DFT results

a-Si<sub>3</sub>N<sub>4</sub> with 4.3 NH<sub>2</sub>/nm² and 4.3 NH/nm², reaction [CH3O3S]* + HfCp(NMe2)3 → NMe2* + [CH3O3S]Hf(C5H5)(NMe2)2 (HfCp(NMe2)3 = (cyclopentadienyl)tris(dimethylamido)hafnium) at a full inhibitor layer of methanesulfonic acid (bound by MeSO3H + NH2* → CH3SO3* + NH3; 3.4 per nm²), less one molecule per cell,, A = 1.16 nm² per cell | r2SCAN+rVV10 (remark: not checked against measurements; a higher saddle may lie on the way; an unconfirmed saddle; its edge-sharing tetrahedra may be unusually reactive; one patch of a glass that a learned potential made; the slab has a lower form) | transition-state energy (relative to the separated reactants) 2.24 eV | activation barrier (from the adsorbed state) 3.20 eV
amorphous Al<sub>2</sub>O<sub>3</sub> film surface with an areal OH density of 7.2/nm², reaction O-H* + MoO2Cl2 → O-MoO2Cl* + HCl at a full inhibitor layer of trichloro(propyl)silane (bound by Si(nPr)Cl3 + H* → SiC3H7Cl2* + HCl; 2.7 per nm²), less one molecule per cell,, A = 1.11 nm² per cell | HSE06-D3(BJ)//r2SCAN+rVV10 (remark: not checked against measurements; a higher saddle may lie on the way; one patch of a glass that a learned potential made; the slab has a lower form) | transition-state energy (relative to the separated reactants) -0.48 eV | activation barrier (from the adsorbed state) 0.80 eV
SiOCH model surface of methylated a-SiO<sub>2</sub> (2.8 Si-CH<sub>3</sub>/nm², 1.4 OH/nm²), reaction O-H* + RuCpEt(CO)2 → O-RuEt(CO)2* + CpH (RuCpEt(CO)2 = dicarbonyl(cyclopentadienyl)(ethyl)ruthenium) at a full inhibitor layer of acetic acid (bound by AcOH + OH* → C2H3O2* + H2O; 0.7 per nm²), A = 1.45 nm² per cell | HSE06-D3(BJ)//r2SCAN+rVV10 (remark: not checked against measurements; one patch of a glass that a learned potential made; the slab may have a lower form) | transition-state energy (relative to the separated reactants) 1.21 eV | activation barrier (from the adsorbed state) 1.88 eV | shift of the transition-state energy by the inhibitor (inhibited less uninhibited surface, each at its best site) 0.69 eV | reaction energy (from the separated reactants to the adsorbed products) 0.89 eV | reaction energy (from the separated reactants to the separated products) 1.93 eV
bare Ru(0001), reaction Ru(tmm)(CO)3 → Ru(tmm)(CO)2* + CO* (Ru(tmm)(CO)3 = tricarbonyl(trimethylenemethane)ruthenium) at a full inhibitor layer of trimethoxy(propyl)silane (bound by Si(nPr)(OMe)3 → SiC6H15O3* + ½ H2; 1.9 per nm²), 1.57 nm² cell | r2SCAN+rVV10 (remark: not checked against measurements; the inhibitors move aside, over an unknown barrier; the top may be a constrained point on the way into the layer) | transition-state energy (relative to the separated reactants) 0.54 eV | shift of the transition-state energy by the inhibitor (inhibited less uninhibited surface, each at its best site) 4.48 eV
bare tungsten(110), reaction SiH2(NEt2)2 → SiH2(NEt2)* + NEt2* (SiH2(NEt2)2 = bis(diethylamino)silane) at a full inhibitor layer of (dimethylamino)trimethylsilane (bound by SiMe3(NMe2) → SiC5H14N* + ½ H2; 2.0 per nm²), A = 1.48 nm² per cell | optB88-vdW//r2SCAN+rVV10 (remark: not checked against measurements; other bonds change too; the inhibitors move aside, over an unknown barrier; the top may be a constrained point on the way into the layer) | transition-state energy (relative to the separated reactants) 0.05 eV | shift of the transition-state energy by the inhibitor (inhibited less uninhibited surface, each at its best site) 3.06 eV
amorphous HfO2 with 6.7 OH per nm², reaction [I]* + Hf(NMe2)4 → NMe2* + [I]Hf(NMe2)3 (Hf(NMe2)4 = tetrakis(dimethylamido)hafnium) at a full inhibitor layer of iodoethane (bound by EtI → C2H5* + I*; 1.7 per nm²), less one molecule per cell,, 1.19 nm² cell | ωB97M-V//r2SCAN+rVV10 (remark: not checked against measurements; from a constrained structure, not a true saddle; one patch of a glass that a learned potential made; the constraint may raise the top) | transition-state energy (relative to the separated reactants) -0.41 eV | activation barrier (from the adsorbed state) 1.33 eV